{"formula": "tetragonal Ni2AuCuIn8", "sg": "P422", "xc": "DFT-PBEsol", "remark": "without LO-TO splitting", "ω_max(Γ) [1/cm]": 210}
{"formula": "trigonal Zr4S2Se5Te", "sg": "P3m1", "xc": "rev-vdW-DF2", "formation enthalpy [eV per atom]": -1.4}